DFT results

Q: What does r2SCAN on r2SCAN+rVV10 geometries give for a surface O atom (bonded to H and Al, and to B of the adsorbate; donating 2 H bonds to O; 0.5 Å above the adsorbate-free surface's top heavy atom) beside intact adsorbed BCl3 on hydroxylated α-Al2O3(0001), with 15.3 bridging OH per nm² (coverage 0.73 per nm²) (remark: a bond of the surface opens)?
A: The O Bader charge (ground state) is -1.54 e and the Bader charge on O in the core-hole state, including the charge of the hole is -0.94 e.

Task: estimate the ωB97M-V//r2SCAN+rVV10 with a CCSD(T) cluster correction result for the etch step (*O)2Si(OH)2 + H2O(g) → (*O)Si(OH)3 + *OH (H2O breaking the Si-O back bond) on α-quartz SiO2(0001) with 9.7 geminal silanols per nm² (1.44 nm² cell) (remark: r2SCAN+rVV10 missed its lab check on barriers).
Answer: intrinsic activation energy (relative to the adsorbed reactant) 2.01 eV, TS energy relative to separated reactants 1.57 eV and reverse barrier 1.25 eV

Task: estimate the r2SCAN+rVV10 result for benzene adsorbed on a free monolayer of MoS2 (non-dissociative adsorption, θ = 0.72 nm⁻²) (remark: not checked against measurements).
Answer: electronic adsorption energy ΔE_ads, exothermic negative -0.50 eV

Q: What does rev-vdW-DF2 give for Re(CO)₅Br(s) (molecular crystal, space group Pnma, Z = 4) (remark: this method missed its lab check on differences between like compounds; this functional's sublimation energies depend on the pseudopotentials)?
A: The magnitude of the static lattice energy (vibrations neglected) is 87.2 kJ/mol, the enthalpy of sublimation at 298 K is 82.4 kJ/mol, the energy required to separate the crystal into isolated molecules frozen at their crystal geometry is 88.9 kJ/mol and the monomer relaxation energy E(optimized) − E(crystal geometry) is -1.8 kJ/mol.

Q: What does r²SCAN give for an O atom (neighbours Ga at 1.98 Å (which has 5 O), Zn at 1.99 Å (4 O), Zn at 2.03 Å (5 O), Zn at 2.04 Å (5 O); 2.45 Å from the defect) at interstitial H (charge 0; as H on metal; nearest metals Zn at 1.7 Å, Zn at 1.8 Å, Zn at 3.0 Å, Zn at 3.1 Å and Zn at 3.3 Å) in amorphous Ga-Zn-O with Ga:Zn = 1:5 (remark: a learned potential made the glass; this form is never the stable one in HSE06)?
A: The A_iso(¹⁷O) is -25.9 MHz, the oxygen-17 principal hyperfine parameter A of smallest magnitude is -7.7 MHz, the ¹⁷O HFC tensor principal value of intermediate magnitude is -7.7 MHz and the ¹⁷O hyperfine coupling Azz (largest-magnitude principal value) is -62.2 MHz.

Q: What does r2SCAN+rVV10//rev-vdW-DF2 give for the reaction TiNI3* + H* → TiNI2* + HI* on N/Ti-terminated TiN(100) (remark: this method puts whole depositions too far uphill)?
A: The reaction energy at infinite separation of the adsorbed species is 1.67 eV.

Q: What does ωB97M-V/SMD//B3LYP-D4 give for the aqueous cleavage of the Si-O bond of SiF3-OSi(CH3)3 (a cluster model of a silylated oxide or low-k film) by HF with H3O⁺ (3 further explicit waters, etchant at 1 mol/L, its parts already together, associative path) (remark: this method missed its lab check)?
A: The activation free energy at 25 °C (largest rise from the reactants or any earlier minimum) is 53.8 kJ/mol and the log10 of the reaction rate per bond in 1/s from the Eyring equation at 25 °C with the preassociated etchant complex at 1 M is 3.4.

Q: What does r²SCAN give for an unsupported (100) film with a thickness of 0.77 nm, made of nickel monosilicide (Pnma) (12 atomic layers, Si termination top and bottom, bulk-truncated d12(Si–Ni) = 0.87 Å, ordered F adatoms (5.4 nm⁻²) on the top face only, 300 K, I ∥ [010]) (remark: not checked against measurements)?
A: The Sharvin conductance per width GSh/W at a Fermi-level offset of -0.2 eV is 6.96 G₀/nm, the Sharvin conductance per width GSh/W at a Fermi-level offset of -0.1 eV is 6.34 G₀/nm, the Sharvin conductance per width GSh/W at a Fermi-level offset of +0.1 eV is 5.36 G₀/nm and the Sharvin conductance per width GSh/W at a Fermi-level offset of +0.2 eV is 4.90 G₀/nm.

Q: What does ωB97M-V/SMD//B3LYP-D4 give for aqueous-phase Si–N bond breaking by H₃PO₄ in silicon nitride modeled by the Si(NHSiH₃)₃-NH₂ cluster (microsolvated by 3 extra waters, 1 mol/L etchant, associative route) (remark: this method missed its lab check)?
A: The relative electronic energy of the product complex (separated reactants set to zero) is -155.5 kJ/mol.

Q: What does transition-state theory on optB88-vdW//r2SCAN+rVV10 give for the reaction Ru(EtCp)2 → C14H17Ru* + H* (by C-H scission; Ru(EtCp)2 = bis(ethylcyclopentadienyl)ruthenium) at a full inhibitor layer of butanethiol (bound by BuSH → C4H9S* + ½ H2; 6.1 per nm²) on clean Cu(111) (10 Pa gas pressure, 1.48 nm² cell) (remark: not checked against measurements; a surface atom is drawn up, over an unknown barrier; from a constrained structure, not a true saddle; with estimated vibrations)?
A: The Arrhenius activation energy Ea with the adsorbed state as initial state, T = 250 °C is 3.00 eV, the log k (base 10, k in s⁻¹) for the surface reaction from the adsorbed state at 250 °C is -15.1 and the log10 of the reaction probability per surface collision at 250 °C is -28.1.

Q: What does transition-state theory with Eckart tunneling on PBE0-D3(BJ)//ωB97X-D3(BJ) give for the homogeneous gas reaction in which Rh(CH₂CHCH₂)₃ and SiH₂Cl₂ swap ligands to yield Rh(CH₂CHCH₂)₂Cl and SiH₂ClCH₂CHCH₂ (remark: not checked against measurements; part of the path wasn't followed, so the barrier may be higher)?
A: The log₁₀[k∞(100 °C)/(cm³ molec⁻¹ s⁻¹)] is -25.5, the log₁₀[k∞(200 °C)/(cm³ molec⁻¹ s⁻¹)] is -23.4, the log₁₀[k∞(300 °C)/(cm³ molec⁻¹ s⁻¹)] is -22.0 and the log₁₀[k∞(400 °C)/(cm³ molec⁻¹ s⁻¹)] is -21.0.

Q: What does HSE06 on r2SCAN geometries give for an O atom (bonded to 3 In and 1 Zn; 2.58 Å from the defect) at an O vacancy holding one H (charge -1; as H on metal; the missing O was bonded to 3 In and 1 Zn; nearest metals Zn at 1.6 Å, In at 2.1 Å, In at 2.2 Å, In at 3.6 Å and In at 3.7 Å) in amorphous 4:1:1 indium-gallium-zinc oxide (remark: such values missed their lab check; a learned potential made the glass; it may ionize in a larger cell; metals trap two of the electrons, and in HSE06 such forms are almost never as stable as charge +1; includes a lasting rearrangement of the glass)?
A: The ¹⁷O quadrupolar coupling constant C_Q is 3.14 MHz.